{"formula": "CaV2PdO8", "sg": "P-3", "xc": "PET-MAD-S 1.6 (machine-learned potential)", "mean atomic volume [Å^3/atom]": 13}
{"formula": "LuAgSSe", "sg": "R-3m", "case": "-3% biaxial strain in the (11-20) plane", "xc": "r²SCAN", "mean atomic volume [Å^3/atom]": 22}
{"formula": "LaIr2B2", "sg": "Fddd", "xc": "HSE", "mean atomic volume [Å^3/atom]": 15}
{"formula": "Al2B3As3Sb2", "sg": "Imm2", "case": "under 4 GPa", "xc": "DFT-LDA", "mean atomic volume [Å^3/atom]": 18}